Computed values

LAK on r²SCAN geometries run on melt-quenched amorphous InGaZnO4 (quench rate 3 K/ps), O atom (bonded to 2 In and 1 Ga; 3.97 Å from the defect) at interstitial H (charge -1; as H on metal; nearest metals Ga at 1.6 Å, Zn at 2.0 Å, Zn at 2.4 Å, Ga at 3.1 Å and Zn at 3.1 Å) (remark: such values missed their lab check; a learned potential made the glass; usually not the lowest form at this charge) finished: ¹⁷O NMR quadrupolar coupling parameter C_Q = -4.77 MHz